DFT results

Within r²SCAN+D3(BJ), AuPd$_{3}$ (space group I4/mmm) ((100) biaxial strain, ε = -1.5%) is found to have an electronic density of states near the Fermi level (within about 0.2 eV) of 1.436 states/eV per atom, a ⟨v$_{F}$⟩ of 2.537 10⁵ m/s, a strain energy of 2.103 meV atom⁻¹ and a mean in-plane stress σ$_{∥}$ (positive = tensile) of -1.598 GPa.

GaAlSc$_{6}$Si$_{4}$ (space group C2/m) was studied in PET-OMAD-S (machine-learned potential), where its lowest ω$_{opt}$(Γ) (< 0 if imaginary) equals 100.4 cm^-1.

Within DD-RSH-CAM, PdAl2F6 (space group Fm-3m) is found to have a calculated electronic band gap of 2.7 eV.

SnHgCu$_{2}$Se$_{2}$Te$_{2}$ (space group Fmm2) (+0.5% axial strain in the [010] direction) was studied in r²SCAN, where its calculated electronic band gap equals 0.0 eV.

ordered Hf$_{0.5}$Zr$_{0.5}$O$_{2}$ (space group Pc) ((001) biaxial strain, ε = +1%) was studied in r²SCAN, where its longest Zr–neighbour distance in the first coordination sphere equals 2.276 Å and its strain along the (001) plane normal equals -0.670 %.

AuSr$_{2}$P (space group R-3m) was studied in WC (remark: doubtful: it relaxed to a cell whose proportions differ from the given one's by over 8%), where its lowest ω$_{opt}$(Γ) (< 0 if imaginary) equals 76.96 cm^-1.

Within GGA-PBEsol, BaSrZnMoO6 (space group F-43m) is found to have an enthalpy of formation of -2.4 eV atom⁻¹.

Hf$_{4}$AsGaN$_{2}$ (space group P-6m2) was studied in OFR2, where its electronic density of states near the Fermi level (within about 0.2 eV) equals 0.317 states/eV per atom.

Within TPSS, CuAuNi$_{2}$ (space group P4/mmm) (remark: doubtful: it includes the strain energy of another functional's geometry) is found to have an enthalpy of formation of 0.1 eV atom⁻¹.

AlB$_{2}$N$_{2}$P (space group I-4m2) was studied in PET-OMat-S (machine-learned potential), where its lowest ω$_{opt}$(Γ) (< 0 if imaginary) equals 288.3 cm^-1, its lattice thermal conductivity at 300 K, averaged over x, y and z equals 40.92 W/m·K, its κ$_{ph}$(300 K) perpendicular to the c axis equals 45.19 W/m·K, its lattice thermal conductivity κ$_{L}$ along c at 300 K equals 32.38 W/m·K and its isotropic average of the lattice thermal conductivity tensor at 300 K in the absence of isotopic disorder equals 41.79 W/m·K.

Within r²SCAN, NaLiAu2F8 (space group C2/m) (remark: doubtful) is found to have a harmonic mean of the directional hole effective masses of 3.505 m_e.

Within GGA-PBEsol, Cu$_{2}$WV (space group Cmmm) (at the lattice parameters of VWIr$_{2}$) is found to have an electronic density of states near the Fermi level (within about 0.2 eV) of 1.104 states/eV per atom, a ⟨v$_{F}$⟩ of 2.740 10⁵ m/s, a ħω_p (directional average) of 4.961 eV and a product of resistivity and electron mean free path, averaged over directions of 7.216 10⁻¹⁶ Ω m².

Within r²SCAN, BAl$_{3}$P$_{3}$As (space group Pmm2) is found to have a lowest ω$_{opt}$(Γ) (< 0 if imaginary) of 94.65 cm^-1, a lattice thermal conductivity at 300 K, averaged over x, y and z of 27.18 W/m·K and an isotropic average of the lattice thermal conductivity tensor at 300 K in the absence of isotopic disorder of 27.27 W/m·K.

Cu$_{2}$Ag$_{2}$CaSrSi$_{4}$ (space group C222) was studied in GGA-PBEsol, where its electronic density of states near the Fermi level (within about 0.2 eV) equals 0.306 states/eV per atom.

Within PBEsol+DMFT, CMo$_{2}$ (space group P-3m1) is found to have a max. long-lived d moment (PM state) of 0.075 μB, a largest equal-time local magnetic moment of any d shell of 1.750 μB and a quasiparticle mass renormalization of 1.106.

Au$_{2}$Ti (space group I4/mmm) ((100) biaxial strain, ε = -2.4%) was studied in HSE, where its calculated electronic band gap equals 0.0 eV.

SnTi$_{2}$PbO$_{6}$ (space group Amm2) (+3.6% (001) biaxial strain, out-of-plane dimension fixed) was studied in GGA-PBEsol, where its static k value equals 45.

Within r²SCAN, molybdenum dinitride (space group P-6m2) is found to have a calculated electronic band gap of 1.1 eV.

Within r²SCAN, Ag$_{4}$Sr$_{3}$BaP$_{2}$As$_{2}$ (space group Cm) is found to have an enthalpy of formation of -0.9 eV atom⁻¹.

Sr2CaF6 (space group Immm) was studied in SevenNet-0 (machine-learned potential), where its mean atomic volume equals 16 Å³ per atom.

Within PET-OMat-S (machine-learned potential), Ga$_{2}$CuNiCo (space group P3m1) is found to have an enthalpy of formation of -0.1 eV atom⁻¹.

Zn$_{2}$Ru$_{2}$NbHf$_{3}$ (space group I4mm) was studied in r²SCAN, where its electronic density of states near the Fermi level (within about 0.4 eV) equals 0.638 states/eV per atom, its maximum zone-centre vibrational frequency of the computational cell equals 219.3 cm^-1 and its Hf$_{2}$RuZn–Nb$_{2}$RuZn mixing energy (P4/mmm endmembers as reference) equals 23.47 meV atom⁻¹.

Within rVV10, YHCl$_{2}$ (space group P6$_{3}$/mmc) (at the lattice parameters of LaHCl$_{2}$) (remark: without LO-TO splitting) is found to have a highest Γ-point phonon frequency of 880 cm^-1.

Within PBEsol+SOC, full-Heusler Fe$_{2}$MnSi is found to have an electronic density of states near the Fermi level (within about 0.2 eV) of 1.002 states/eV per atom, a maximum local spin moment of 2.427 μB and a maximum absolute local orbital moment of 0.014 μB.